DFT results

Calculations on an added Ge atom (bonded to 3 N at 1.80 to 1.81 Å; 1.3 Å into the GaN from the interface at the Ga face (0001) of GaN) at a Ga dangling bond (backed by three N) with Ge in place of the Ga (charge +2; 1.3 Å into the GaN from the interface at the Ga face (0001) of GaN) in a stack of Al2SiO5 layer on the (0001) surface of GaN with HSE06 (remark: one small model of the interface) yield an intrinsic-atomic-orbital (IAO) charge of Ge (ground state) of 1.33 e.
With HSE06, we obtain for a Ge atom (bonded to 1 N at 1.92 Å and 3 Ge at 2.47 to 2.58 Å; bonded to the added N; 1.8 Å into the Ge from the interface) at a Ge dangling bond (backed by three Ge) with N in place of the Ge (charge -1; spin moment 1 μB; 1.2 Å into the Ge from the interface) in a stack of Al2O3-covered Ge(001) (remark: one small model of the interface) an intrinsic-atomic-orbital (IAO) charge of Ge (ground state) of 0.32 e.